First-principles data

We ran scalar-relativistic r2SCAN on an isolated pair of neutral Sc and La atoms (lowest electronic state found, relative to the separate atoms) (remark: not checked against measurements) and found that its E_int at R = 0.7 Å is 617.9 eV, its E_int at R = 0.8 Å is 389.1 eV and its E_int at R = 0.9 Å is 255.9 eV. When a pair of neutral Ta and Au atoms in vacuum (lowest-energy electronic solution found, vs. two non-interacting atoms) is calculated with scalar-relativistic Hartree-Fock (remark: not checked against measurements), the E_int at R = 0.45 Å is 7609.4 eV, the E_int at R = 0.5 Å is 5347.9 eV, the E_int at R = 0.6 Å is 2707.2 eV, the E_int at R = 0.7 Å is 1485.6 eV, the E_int at R = 0.8 Å is 852.2 eV and the E_int at R = 0.9 Å is 504.5 eV. We ran scalar-relativistic MP2 on an isolated pair of neutral Na and Te atoms (lowest electronic state found, relative to the separate atoms) (remark: not checked against measurements; the basis may hold a barely bound electron too tightly) and found that its E_int at R = 0.2 Å is 10211.4 eV and its E_int at R = 0.4 Å is 2076.1 eV. When a pair of neutral Nb and Pd atoms in vacuum (lowest-energy electronic solution found, vs. two non-interacting atoms) is calculated with scalar-relativistic Hartree-Fock (remark: not checked against measurements), the E_int at R = 0.7 Å is 926.3 eV, the E_int at R = 0.8 Å is 544.9 eV, the E_int at R = 0.9 Å is 321.2 eV, the E_int at R = 1 Å is 193.7 eV, the E_int at R = 1.1 Å is 119.6 eV and the E_int at R = 1.2 Å is 74.70 eV. We ran scalar-relativistic LDA on a pair of neutral B and I atoms in vacuum (lowest-energy electronic solution found, vs. two non-interacting atoms) (remark: not checked against measurements) and found that its E_int at R = 0.5 Å is 595.1 eV, its E_int at R = 0.6 Å is 346.0 eV, its E_int at R = 0.7 Å is 209.1 eV, its E_int at R = 0.8 Å is 132.4 eV, its E_int at R = 0.9 Å is 86.85 eV and its E_int at R = 1 Å is 57.32 eV. When a pair of neutral Na and I atoms in vacuum (lowest-energy electronic solution found, vs. two non-interacting atoms) is calculated with scalar-relativistic ωB97M-V (remark: not checked against measurements), the E_int at R = 0.5 Å is 1124.1 eV, the E_int at R = 0.6 Å is 657.0 eV, the E_int at R = 0.7 Å is 410.1 eV, the E_int at R = 0.8 Å is 255.9 eV, the E_int at R = 0.9 Å is 159.0 eV and the E_int at R = 1 Å is 100.5 eV. When a pair of neutral Mg and Cl atoms in vacuum (lowest-energy electronic solution found, vs. two non-interacting atoms) is calculated with scalar-relativistic PBE0 (remark: not checked against measurements), the E_int at R = 0.9 Å is 81.01 eV, the E_int at R = 1 Å is 56.24 eV, the E_int at R = 1.1 Å is 39.28 eV, the E_int at R = 1.2 Å is 26.68 eV, the E_int at R = 1.3 Å is 17.15 eV and the E_int at R = 1.4 Å is 10.19 eV. When a pair of neutral Cl and Fe atoms in vacuum (lowest-energy electronic solution found, vs. two non-interacting atoms) is calculated with scalar-relativistic LDA (remark: not checked against measurements), the E_int at R = 1.1 Å is 35.16 eV, the E_int at R = 1.2 Å is 20.80 eV, the E_int at R = 1.3 Å is 11.32 eV, the E_int at R = 1.4 Å is 5.059 eV, the E_int at R = 1.5 Å is 0.980 eV and the E_int at R = 1.6 Å is -1.606 eV. We ran scalar-relativistic CCSD(T) on an isolated pair of neutral Ar and Ge atoms (lowest electronic state found, relative to the separate atoms) (remark: not checked against measurements) and found that its E_int at R = 2.6 Å is 0.154 eV and its E_int at R = 2.8 Å is 0.033 eV. We ran scalar-relativistic ωB97M-V on a pair of neutral Zn and Cd atoms in vacuum (lowest-energy electronic solution found, vs. two non-interacting atoms) (remark: not checked against measurements; the basis may hold a barely bound electron too tightly) and found that its E_int at R = 0.3 Å is 8968.1 eV. When an isolated system of two neutral sodium atoms (lowest-energy electronic solution found, vs. two non-interacting atoms) is calculated with scalar-relativistic r2SCAN (remark: not checked against measurements), the E_int at R = 2.4 Å is -0.185 eV and the E_int at R = 2.6 Å is -0.400 eV. We ran scalar-relativistic ωB97M-V on a pair of neutral Ba and Re atoms in vacuum (lowest-energy electronic solution found, vs. two non-interacting atoms) (remark: not checked against measurements; lacks spin-orbit coupling, which matters here) and found that its E_int at R = 2 Å is 2.442 eV, its E_int at R = 2.2 Å is 0.395 eV and its E_int at R = 2.4 Å is -0.177 eV. We ran scalar-relativistic ωB97M-V on a pair of neutral Na and V atoms in vacuum (lowest-energy electronic solution found, vs. two non-interacting atoms) (remark: not checked against measurements) and found that its E_int at R = 0.15 Å is 8955.9 eV, its E_int at R = 0.2 Å is 5118.0 eV, its E_int at R = 0.25 Å is 3200.9 eV, its E_int at R = 0.3 Å is 2159.6 eV, its E_int at R = 0.35 Å is 1534.1 eV and its E_int at R = 0.4 Å is 1080.6 eV. When an isolated pair of neutral Ne and Si atoms (lowest electronic state found, relative to the separate atoms) is calculated with scalar-relativistic PBE0 (remark: not checked against measurements), the E_int at R = 0.1 Å is 10474.2 eV, the E_int at R = 0.125 Å is 7357.2 eV, the E_int at R = 0.15 Å is 5440.7 eV, the E_int at R = 0.2 Å is 3253.6 eV, the E_int at R = 0.25 Å is 2066.5 eV and the E_int at R = 0.3 Å is 1367.5 eV. We ran scalar-relativistic r2SCAN on an isolated pair of neutral Y and Tc atoms (lowest electronic state found, relative to the separate atoms) (remark: not checked against measurements) and found that its E_int at R = 0.7 Å is 820.9 eV, its E_int at R = 0.8 Å is 503.2 eV and its E_int at R = 0.9 Å is 305.6 eV. When an isolated pair of neutral S and Fe atoms (lowest electronic state found, relative to the separate atoms) is calculated with scalar-relativistic Hartree-Fock (remark: not checked against measurements), the E_int at R = 0.5 Å is 828.2 eV, the E_int at R = 0.6 Å is 482.2 eV, the E_int at R = 0.7 Å is 284.7 eV, the E_int at R = 0.8 Å is 165.4 eV, the E_int at R = 0.9 Å is 99.93 eV and the E_int at R = 1 Å is 63.61 eV.